Simulation summary

Task: estimate the r2SCAN-D4/SMD//B3LYP-D4 result for the aq. reaction producing SiH(OH)<sub>3</sub> + SiF<sub>3</sub>(OH) from H<sub>2</sub>O + Si(OH)<sub>3</sub>(SiF<sub>3</sub>) (undissociated molecules at 1 mol/L in pure water, no explicit solvent) (remark: checked against only a few measurements).
Answer: Gibbs free energy of reaction at 25 °C -131.9 kJ/mol

Task: estimate the harmonic transition-state theory on rev-vdW-DF2 result for the reaction SiHCl3* → SiCl3* + H* on Si-terminated Mo3Si(110) precovered with 8.9 C per nm² (1.35 nm² cell) (remark: this method missed its lab check on clean surfaces' barriers; the surface itself rearranges; may include a further rebuilding of the surface).
Answer: decadic logarithm of the forward rate coefficient in s⁻¹ at 200 °C 6.5, decadic logarithm of the forward rate coefficient in s⁻¹ at 300 °C 7.5 and decadic logarithm of the forward rate coefficient in s⁻¹ at 400 °C 8.2

Q: What does r²SCAN give for an O atom (bonded to 1 Ga and 3 Zn; 3.79 Å from the defect) at an O vacancy holding one H (charge +1; as H on metal; the missing O was bonded to 1 Ga and 3 Zn; nearest metals Ga at 1.8 Å, Zn at 2.1 Å, Zn at 2.6 Å, Zn at 2.8 Å and Ga at 3.2 Å) in amorphous GaZnO_x (Ga/Zn = 1/5) (remark: such values missed their lab check; a learned potential made the glass)?
A: The ¹⁷O quadrupole coupling constant (C_Q) is -3.03 MHz and the EFG asymmetry parameter η is 0.78.

Q: What does r2SCAN on HSE06 geometries give for an interstitial H atom in zircon-type ZrSiO<sub>4</sub> (charge 0, spin 1/2, about C1 symmetry, nucleus: O with 1 Si at 1.61 Å and 2 Zr at 2.16 to 2.19 Å, 2.16 Å from the atom with the most spin) (remark: this charge is never the stable one; in a test radical the isotropic part was over 25% off the all-electron value)?
A: The ¹⁷O A<sub>iso</sub> is 1.38 MHz and the anisotropic part b of the ¹⁷O hyperfine interaction (A∥ = a<sub>iso</sub> + 2b) is -1.63 MHz.

Task: estimate the ωB97M-V/SMD//B3LYP-D4 with 12 explicit outer waters result for aqueous [WCl(OH)5]²⁻ (octahedral, triplet).
Answer: total IAO charge on the outer water molecules -0.65 e

Task: estimate the PBEsol + non-self-consistent spin-orbit coupling on rescaled r2SCAN geometries result for a free-standing [100] nanowire (d = 0.81 nm) of Al3 Hf1 (No. 139) (D022 structure, 12 atoms per repeat, as Al9Hf3) (remark: functionals differ widely on its moments).
Answer: Fermi-level DOS per atom 0.701 states/(eV atom)

Task: estimate the r²SCAN result for Sb-segregated Mo(001)/TiN(001) coincidence interface (one solute atom per 0.79 nm², matched at 8:9 surface cells, rotated by 45°, TiN strained by -0.7% and -0.7%) (remark: this method missed its lab check; an idealized interface, with no sites tried inside the TiN).
Answer: free-surface minus interface segregation energy per solute atom (Rice-Wang, negative = embrittling), with the solute on the TiN fracture surface 1.02 eV and change in ideal work of separation per unit area on solute segregation, solute remaining on the TiN surface 0.21 J m⁻²

Task: estimate the RPBE//rev-vdW-DF2 result for the reaction Co(Me-amd)2* → Co(CH3NC(CH2)NCH3)(Me-amd)* + H* on Si-terminated CoSi2(111) precovered with 16.1 Si per nm² (1.49 nm² cell, Me-amd: N,N'-dimethylacetamidinate) (remark: the clean surface was searched harder than the layer).
Answer: ΔΔE_TS (covered − clean, each vs. gas phase) 0.75 eV

Q: What does ωB97M-V/C-PCM//B3LYP-D4 give for the rupture of the Si–N linkage of the SiF<sub>2</sub>-NH moiety in a ring-shaped silicon nitride model cluster, SiF<sub>2</sub>NH(SiH<sub>2</sub>NH), by the HF<sub>2</sub>⁻ ion in water (3 further explicit waters, etchant at 1 mol/L, associative path) (remark: this method missed its lab check; the change with temperature is unreliable; rough, as its top isn't a saddle; ωB97M-V's Si-N barriers are far below those from measured etch rates)?
A: The log10 of the pseudo-first-order Eyring rate constant per bond in s⁻¹ at 80 °C and 1 mol/L etchant is 6.8.

Task: estimate the r2SCAN molecular dynamics result for the recoil ejection of AlF from the surface of OH-bearing amorphous Al<sub>2</sub>O<sub>3</sub> in reconstructed form, with HF added at 3.6 per nm² (kick along the outward normal to the group AlF as a whole with ligands that it shared with its neighbours, which has 5 Al-O and 1 F-Al bonds to the surface and whose Al lies 3.63 Å below the highest atom, 1.11 nm² cell at 0 K, one trajectory after a recoil of 24.94 eV, the departing fragment being the kicked atoms with any ligands that hung on them, less any that have broken away) (remark: a learned potential made the glass).
Answer: kinetic energy associated with the fragment's normal velocity at 52.89 fs 2.57 eV, kinetic energy associated with the fragment's normal velocity at 68.97 fs 1.80 eV, kinetic energy associated with the fragment's normal velocity at 90.73 fs 0.75 eV and kinetic energy associated with the fragment's normal velocity at 127.37 fs 0.42 eV

Task: estimate the HSE06-D3(BJ)//r2SCAN+rVV10 result for the etch step (*O)2Si(OH)2 + H2O(g) → (*O)Si(OH)3 + *OH (H2O breaking the Si-O back bond; once the site has reacted with 1 H2O) on α-cristobalite SiO2(101) with 4.9 NH2 per nm² (1.63 nm² cell) (remark: r2SCAN+rVV10 missed its lab check on barriers; the surface is metastable, as it has a lower form).
Answer: intrinsic activation barrier (referenced to the adsorbed reactants) 1.57 eV, TS energy relative to isolated reactants 1.07 eV and reverse activation energy 0.93 eV

Task: estimate the HSE06 result for a near-interface O vacancy in polar-face SiO<sub>2</sub>/4H-SiC interface model 3 (0.6 Å into the amorphous SiO2 from interface 2, the C face, (000-1), of 4H-SiC against SiO2, total charge 0, reaction: Si-C + H2 → Si-H + H-C) (remark: one path at one site in one model; may include a change elsewhere in the stack; not checked against measurements).
Answer: initial-state energy relative to the isolated neutral site and gas-phase H<sub>2</sub> 0.13 eV, E<sub>TS</sub> relative to neutral site + H<sub>2</sub>(g) 2.91 eV and ΔE<sub>FS</sub> vs. neutral site + H<sub>2</sub>(g) 0.54 eV